At the r2SCAN+rVV10 level, a freestanding sheet of Ga2SeTe (C2/m, No. 12) (1 ML) shows an electron effective mass of 0.21 m_e.

According to PBEsol+D3(BJ), Cu2KNaTe2 (P-3m1, No. 164) has an electron effective mass of 0.09 m_e.

According to r2SCAN+D3(BJ), FGaS (P3m1, No. 156) has an electron effective mass of 0.28 m_e.

According to EV93, FSeY (P4/nmm, No. 129) has an electron effective mass of 0.41 m_e.

According to LDA, Co2GeNb2Si (P-4m2, No. 115) has an electron effective mass of 0.22 m_e.

At the GGA-PBEsol level, B2Cu2S2SeTe (C2, No. 5) (remark: doubtful: two programs disagree under PBEsol) shows an electron effective mass of 0.42 m_e.

At the HISS level, Pb2CdSeTe2 (C2/m) (remark: doubtful) shows an electron effective mass of 0.21 m_e.

According to GGA-PBEsol, CdGa2HfO6 (P-3m1, No. 164) has an electron effective mass of 0.29 m_e.